Ag3Ni2 (#166) by LDA (remark: doubtful) → total magnetic moment per atom 0.08 μB per atom
GaAu2TiLa (#119) by r²SCAN → volume per atom 21.3 A^3/atom
GaNaSTe (#164) by r2SCAN+D3(BJ) → E_f -0.30 eV atom⁻¹
B3AlSb3As (#38), at 1.5 GPa by LDA → volume per atom 18.5 A^3/atom